Calculated properties

Compound & Space group & System & Method & Specific surface energy [J/m^2] \\
\hline
SrMgIn3 & #119 & (100) slab, slab thickness = 9.3 Å & DFT-PBEsol & 0.75 \\